| Crystal | Symmetry | Method | Result |
|---|---|---|---|
| Nb3As4 | Pnma | r2SCAN+rVV10 | E_f -0.6 eV per atom |
| CdLi2SiTe4 | I-42m | r2SCAN+rVV10 | density ρ 4.61 g/cm³; energy relative to competing phases 10 meV/atom; cohesive energy of the solid 3.03 eV per atom |